* InSiTe3, freestanding sheet, under an in-plane biaxial strain of -1.5%: TASK CBM effective mass 0.38 m_0
* rhombohedral MgBe4SSe4 in R3m, rhombohedral, +2% isotropic strain within the (10-10) plane: PBEsol CBM effective mass 0.38 m_0
* monoclinic Na6Si2O7 in P2/c, monoclinic: optB88-vdW CBM effective mass 0.47 m_0
* tetragonal Mg2Hg2ZnTe5 in I-4m2, tetragonal: r2SCAN CBM effective mass 0.10 m_0
* monoclinic C6H10S2 in P21/c, monoclinic: r2SCAN+rVV10 (remark: doubtful) CBM effective mass 0.81 m_0
* monoclinic C20H18 in C2, monoclinic, +3.6% isotropic strain within the (001) plane: HLE16 (remark: doubtful) CBM effective mass 4.76 m_0
* TlC4O2F2 in P-1, -0.75% uniaxial strain along [010]: PBEsol CBM effective mass 1.38 m_0
* trigonal RhC6N6H3 in P-31m, trigonal, keeping the CoC6N6H3 lattice: r2SCAN CBM effective mass 1.52 m_0
* tetragonal Na4TaNb3N8 in P-4, tetragonal: r2SCAN CBM effective mass 0.65 m_0
* InGa2AlSb4 in Aem2: r2SCAN CBM effective mass 0.04 m_0
* Sn2H2Cl4 in P21/c: HSE06+D3(BJ) CBM effective mass 1.50 m_0
* RbNiO6I in P312: r2SCAN (remark: doubtful) CBM effective mass 3.23 m_0